DFT results

| compound | symmetry | theory | crystal density [g cm⁻³] | signed distance to the hull of all other phases (positive above) [meV/atom] | cohesive energy Ec [eV atom⁻¹] |
|---|---|---|---|---|---|
| LiMnO4 | Cmcm | GGA-PBE | 2.68 | -60 | 4.50 |